* Al2Sn3N4 (P3m1, trigonal): r2SCAN+rVV10 net magnetic moment μ 0.01 μB per atom
* ZrTiO4 (C2/c): r2SCAN meta-GGA net magnetic moment μ 0.00 μB per atom
* LuCrCoSi2 (P4/nmm): r2SCAN meta-GGA net magnetic moment μ 0.00 μB per atom
* SrMoC (P-3m1, trigonal): r2SCAN meta-GGA net magnetic moment μ 0.00 μB per atom
* Sc3Ge2 (I4/mcm, tetragonal): r2SCAN meta-GGA (remark: the magnetic order is undecided) net magnetic moment μ 0.06 μB per atom
* Ba5CuC2O2 (Immm, orthorhombic): r2SCAN meta-GGA (remark: the magnetic order is undecided) net magnetic moment μ 0.05 μB per atom
* VMoO5 (P4/n): r2SCAN meta-GGA net magnetic moment μ 0.00 μB per atom
* CuSi3 (C2/m, monoclinic): r2SCAN meta-GGA net magnetic moment μ 0.00 μB per atom
* wurtzite silver(I) bromide: r2SCAN meta-GGA net magnetic moment μ 0.00 μB per atom
* ScIn(BO3)2 (R-3): r2SCAN meta-GGA net magnetic moment μ 0.00 μB per atom
* Zr4RuSi4 (C2/m): r2SCAN meta-GGA net magnetic moment μ 0.00 μB per atom
* Y2Cr2S5 (Pca2_1, orthorhombic): r2SCAN+rVV10 net magnetic moment μ 0.00 μB per atom
* Rh2FeIn (P4/mmm, tetragonal): r2SCAN meta-GGA net magnetic moment μ 0.00 μB per atom
* Cu2RuO5 (Cmmm): r2SCAN meta-GGA net magnetic moment μ 0.00 μB per atom
* Sc2Fe3Ru (P6_3/mmc, hexagonal): DFT (PBEsol) (remark: the magnetic order is undecided) net magnetic moment μ 0.00 μB per atom
* YMnCo4 (F-43m): r2SCAN meta-GGA net magnetic moment μ 1.68 μB per atom